Crystal & Space group & Method & Remark & Result & lab value \\
\hline
NaKRbP & F-43m & SCAN+rVV10 & - & orientationally averaged effective hole mass (harmonic average) 0.539 m_e & - \\
MgAgCsTe2 & I-4m2 & BLYP & - & orientationally averaged effective hole mass (harmonic average) 0.490 m_e & - \\
PdCs2Se2 & Immm & WC & - & orientationally averaged effective hole mass (harmonic average) 1.025 m_e & - \\
HgZn3SeTe3 & Amm2 & r2SCAN meta-GGA & - & orientationally averaged effective hole mass (harmonic average) 0.171 m_e & - \\
LuAcNa2Se4 & P2/m & DFT (PBEsol) & - & orientationally averaged effective hole mass (harmonic average) 0.467 m_e; GH 22.76 GPa; aggregate Young's modulus Y (VRH) 56.78 GPa; Poisson's ratio (Hill) 0.247; polycrystalline longitudinal sound velocity 3.393 km s⁻¹ & - \\
Sr2SiO4 & Fddd & MS0 & doubtful & orientationally averaged effective hole mass (harmonic average) 2.301 m_e & - \\
AlGa2AsS3 & Cm & r2SCAN meta-GGA & - & orientationally averaged effective hole mass (harmonic average) 0.556 m_e; highest phonon frequency at q = 0 for the cell used in the calculation 503.0 1/cm & - \\
Al2BeTe4 & I-4 & r2SCAN meta-GGA & - & orientationally averaged effective hole mass (harmonic average) 0.365 m_e & - \\
K3Lu3Se2S4 & C2/m & optB88-vdW & - & orientationally averaged effective hole mass (harmonic average) 0.471 m_e & - \\
Ag3RbTe2 & P-3m1 & PBEsol+D3(BJ)+SOC & - & orientationally averaged effective hole mass (harmonic average) 0.445 m_e & - \\
ScCuGeS4 & I-4 & TASK & doubtful & orientationally averaged effective hole mass (harmonic average) 3.423 m_e & - \\
GaAl4CuO8 & R3m & r2SCAN meta-GGA & doubtful: two programs disagree under PBEsol & orientationally averaged effective hole mass (harmonic average) 6.738 m_e & - \\
AgSr2As & R-3m & WC & doubtful & orientationally averaged effective hole mass (harmonic average) 0.580 m_e & - \\
ZnCdMgSe3 & P63mc & DFT (PBEsol) & - & orientationally averaged effective hole mass (harmonic average) 0.314 m_e; GH 17.37 GPa; aggregate Young's modulus Y (VRH) 46.99 GPa; elastic constant C11 76.75 GPa; elastic constant C12 43.07 GPa & - \\
ordered Hg0.5Cd0.25Zn0.25Te & I-4 & mTASK & - & orientationally averaged effective hole mass (harmonic average) 0.149 m_e & - \\
CoLa6O12 & R-3 & r2SCAN meta-GGA & doubtful: the gap is so narrow that the bands may be inverted & orientationally averaged effective hole mass (harmonic average) 3.345 m_e & - \\
BiMgO3 & R-3 & r2SCAN meta-GGA & - & orientationally averaged effective hole mass (harmonic average) 1.720 m_e & - \\
KRbZnSe2 & Ima2 & DFT (PBEsol) & doubtful & orientationally averaged effective hole mass (harmonic average) 1.627 m_e & - \\
Ga2BaO4 & P6322 & HSE06 hybrid DFT & doubtful & orientationally averaged effective hole mass (harmonic average) 0.954 m_e & - \\
ordered ZnGa0.5Al1.5O4 & R-3m & DFT (PBEsol) & doubtful & orientationally averaged effective hole mass (harmonic average) 0.851 m_e & - \\
Cd4ZnSeTe4 & R3m & DFT (PBEsol) & - & orientationally averaged effective hole mass (harmonic average) 0.137 m_e & - \\
InAl2P2As & Cm & TASK & - & orientationally averaged effective hole mass (harmonic average) 0.335 m_e & - \\
ordered Cs0.5K0.5NaSe & P4mm & DFT (PBEsol) & - & orientationally averaged effective hole mass (harmonic average) 1.094 m_e; GH 9.38 GPa; aggregate Young's modulus Y (VRH) 24.46 GPa; elastic constant C11 38.41 GPa; elastic constant C12 7.34 GPa & - \\
SnLi2K2Se4 & C2/m & HSE12 & doubtful & orientationally averaged effective hole mass (harmonic average) 0.696 m_e & - \\
Cs2SbO3F & I4mm & AM05 & - & orientationally averaged effective hole mass (harmonic average) 1.486 m_e & - \\
Mn2GeS4 & I-42m & DFT-LDA & - & orientationally averaged effective hole mass (harmonic average) 1.456 m_e; highest spin magnetic moment among all atomic sites 4.084 μ_B & Mn2GeS4 (orthorhombic, Pnma): ordered moment = 4.7 μB (for Mn, 4.2 K) \\
CaAuCsTe2 & Cmme & r2SCAN meta-GGA & - & orientationally averaged effective hole mass (harmonic average) 0.988 m_e & - \\
Ag2BeSiS4 & I-4 & TASK & - & orientationally averaged effective hole mass (harmonic average) 0.998 m_e & - \\
MgZnSe2 & R-3m & mBJ & doubtful & orientationally averaged effective hole mass (harmonic average) 0.644 m_e & - \\
CaBa2B2Se4S2 & P-1 & HISS & - & orientationally averaged effective hole mass (harmonic average) 0.629 m_e; highest phonon frequency at q = 0 for the cell used in the calculation 864.6 1/cm; Ba2CaB2S6–Ba2CaB2Se6 mixing energy (C2/m endmembers as reference) 1.131 meV per atom & - \\
Al4TeSeS2 & R3m & r2SCAN+D3(BJ) & - & orientationally averaged effective hole mass (harmonic average) 0.312 m_e & - \\
RbZnSb & P-6m2 & TASK & - & orientationally averaged effective hole mass (harmonic average) 0.153 m_e & - \\